Computed values

Q: What does r²SCAN+U give for brannerite-type copper(II) metavanadate in C2/m?
A: The minimum optical vibrational frequency is 123 cm^-1.

Q: What does DFT-r2SCAN give for Gd2MoO6 in C2/c?
A: The minimum optical vibrational frequency is 74 cm^-1.

Task: estimate the r²SCAN+U result for LiGdMo2O8 in I-4.
Answer: minimum optical vibrational frequency -101 cm^-1

Q: What does r²SCAN+U give for WO(PO4) in Pna21?
A: The minimum optical vibrational frequency is 13 cm^-1.

Q: What does r²SCAN+U give for LuV2O6 in P-1?
A: The minimum optical vibrational frequency is 80 cm^-1.

Task: estimate the r²SCAN+U result for Rb2VO3 in Cmcm.
Answer: minimum optical vibrational frequency 81 cm^-1

Task: estimate the DFT-r2SCAN result for Gd3SbO7 in Cmcm.
Answer: minimum optical vibrational frequency 38 cm^-1

Task: estimate the r²SCAN+U result for manganese orthotitanate in Imma.
Answer: minimum optical vibrational frequency 53 cm^-1